DFT results

molybdenum hemicarbide (Pbcn), S at an interstitial site, another low-energy configuration, substitutional S on the C sublattice with the ejected C left off-lattice, S with 6 Mo and 1 C neighbors and 0.47 Å from the closest C site of the perfect crystal
functional: r²SCAN
minimum S-Mo distance: 2.20 angstrom
minimum S-C distance: 2.79 angstrom